First-principles data

| compound | symmetry | case | theory | CBM effective mass [m_0] |
|---|---|---|---|---|
| monoclinic TeO3 | C2/m | sheet, 2-layer stack | HSE06+D3 | 0.42 |